Al3GaO8Zn2 in #8
functional: HSE06@PBE
calculated band gap: 4.07 eV

ReSSe3W in #156, at 1 GPa
functional: GGA-PBEsol
magnetic moment: 0.00 μB/atom

NiSiTi2 in #119, on the lattice of Mn2NiSi
functional: revTPSS
density of states within about 0.2 eV of the Fermi level: 0.679 states/eV per atom
mean Fermi velocity: 2.357 10⁵ m/s
largest spin moment on one atom: 0.000 μB

hcp iridium in #194
functional: PET-OMat-S (machine-learned potential)
lowest optical phonon at the zone centre (negative if imaginary): 108.8 cm⁻¹